DFT results

r2SCAN+rVV10 gives the reaction Y-O-H* + Hf(NMe2)4 → Y-O-Hf(NMe2)3* + HNMe2 (next cycle's ligand exchange; following O-H* + YCp3 → O-Y(C5H5)2* + CpH and then O-Y(C5H5)2* + H2O → O-Y(C5H5)(OH)* + CpH and then O-Y(C5H5)(OH)* + H2O → O-Y(OH)2* + CpH; the grafted Y is bonded to three O and one OH of the surface) on SiO₂(101) surface (α-cristobalite) bearing 4.9 OH/nm² as single silanols (1.63 nm² cell) (remark: not checked against measurements; a surface group had already gained or lost an atom, unlike in the equation; the reference surface relaxed to a lower form; the starting fragment isn't quite the equation's) an E_ads of the unreacted molecule (negative = bound) of -1.74 eV and a reaction energy from separated reactants to adsorbed products, before desorption of -2.47 eV.
r2SCAN+rVV10 predicts that the etch step (*Si)3SiF + NH3(g) → (*Si)3Si(NH2) + HF(g) (NH3 replacing F) on Si(111) surface with each topmost Si atom bonded to one F atom (1.15 nm² cell) (remark: not checked against measurements) has an adsorption energy ΔE_ads of the unreacted species (more negative = more strongly bound) of -0.39 eV, a reaction energy from separated reactants to separated products of 0.53 eV, a reaction energy from separated reactants to adsorbed products of 0.13 eV and a desorption energy of the gas-phase product of 0.40 eV.